Calculated properties

At the RPBE-D3//r²SCAN+rVV10 level, SiHMe3 adsorbed on Ge(100)-(2×1), with one OH and one H on each dimer, and every OH on the same side of the row (coverage 0.78 per nm², reacted: split into SiC3H10O (with OH from the surface, unbound) and H (on Ge), 1 Si-H bond opened) (remark: not checked against measurements; other products may be lower) shows a reaction energy for chemisorption from the gas, with reaction at the surface (negative = exothermic) of -1.23 eV.